Computed values

Calculations on La2MnZnAs2S2 (P-4m2) (biaxial ε_∥ = -0.5%, (100) plane) with DFT-PBEsol yield a largest on-site spin moment of 3.634 μ_B, an energy difference ΔE with respect to the unstrained lattice of 0.332 meV atom⁻¹ and an average in-plane stress (tensile positive) of -0.361 GPa.
With DFT-HSE06, we obtain for the zirconium niobium vanadium nitride ZrNb2VN4 (P2/m) ((001)-layered antiferromagnetic order) a largest on-site spin moment of 2.217 μ_B.